DFT results

compound & case & theory & remark & result \\
\hline
a-Si3N4 with an areal density of 4.3 per nm² for NH2 and 4.3 per nm² for NH & HfCl4 adsorbed on a full inhibitor layer of CF3COOH (bound by CF3COOH + NH2* → C2O2F3* + NH3; 3.4 per nm²), less one molecule per cell,, 1.16 nm² supercell & rev-vdW-DF2//r²SCAN+rVV10 & not checked against measurements; one patch of a glass that a learned potential made; the slab has a lower form & molecular adsorption energy (negative if bound) -0.78 eV \\
Hf_Al substitutional defect at the 180° DW on (10-10) in wz-AlN & zigzag IDB*, εxx = εyy = +2% with z along the polar axis, charge q = +1, 1 defect per 93 Å² of domain wall, wall displaced as a flat plane & LDA on r²SCAN+rVV10 geometries & not checked against measurements & barrier for the same area of wall without the defect 2.367 eV \\
In-Ga-Zn oxide (amorphous, 3:1:2 metal atomic ratio) & O atom (bonded to 3 In and 1 Zn; 3.22 Å from the defect) at interstitial H (charge -1; as a hydroxyl; nearest metals Zn at 2.4 Å, Zn at 2.4 Å, Zn at 2.6 Å, In at 2.6 Å and In at 2.7 Å) & HSE06 on r²SCAN geometries & such values missed their lab check; a learned potential made the glass; it may ionize in a larger cell; metals trap two of the electrons, and in HSE06 such forms are almost never as stable as charge +1 & quadrupole coupling C_Q of ¹⁷O 2.19 MHz \\
alpha-cristobalite SiO2 (101) surface carrying 4.9 × 10¹⁴ single silanols/cm² & band of the antisymmetric Si-H stretch of SiH2 bonded to I and O (one mode per cell) at the reacting site before the step O-SiH2I* + H2O → O-SiH2(OH)* + HI (earlier: SiH2I2 binds at O-H and loses I as HI), cell area 1.6 nm² & GGA-PBEsol & - & mean length of the stretching bonds 1.488 Å \\
gas-phase reaction CuCp2 + H2O → CuCp(OH) + CpH & - & CCSD(T)//PBE0-D3(BJ) & not checked against measurements; a large T1 diagnostic & reaction enthalpy at 298 K 75.7 kJ/mol \\
the gas-phase silylation Pt(CH3)3Cp + Si2H6 → Pt(SiH3)(CH3)2Cp + SiH3CH3 & - & transition-state theory with Eckart tunneling on r²SCAN-D4//ωB97X-D3(BJ) & not checked against measurements; part of the path wasn't followed, so the barrier may be higher & log10 of the rate constant in cm³ molecule⁻¹ s⁻¹ (100 °C, high-pressure limit) -33.7; log10 of the rate constant in cm³ molecule⁻¹ s⁻¹ (200 °C, high-pressure limit) -30.0; log10 of the rate constant in cm³ molecule⁻¹ s⁻¹ (300 °C, high-pressure limit) -27.5; log10 of the rate constant in cm³ molecule⁻¹ s⁻¹ (400 °C, high-pressure limit) -25.7 \\
N substituting for O in a stack of amorphous HfO2 sandwiched between TaN(001) electrodes, with 4.8 nm⁻² of excess O & N = 8.0×10¹³ cm⁻², 2.1 Å from the electrode's outermost plane at interface 1, site with 2 Hf and 1 Ta bonds & r²SCAN & one site in one model & number of Bader electrons that the electrode gains from the defect -0.31; length of the N atom's shortest bond, to Ta 1.85 Å; Bader charge of the N atom -1.57 e \\
bare α-Al2O3(0001) & surface Al atom (bonded to 3 O, and to Cl of the adsorbate; 0.3 Å above the adsorbate-free surface's top heavy atom) beside intact adsorbed SiMe3Cl, coverage 0.73 per nm² & HSE06 ΔSCF on r²SCAN+rVV10 geometries & its lab check passed, but had no case like this; its calibration, in a metal, may not carry over; at best metastable, as a reacted form is lower & core-level Al 2p3/2 binding energy (from the vacuum level of the adsorbate-free surface, calibrated to one measured line) 78.61 eV \\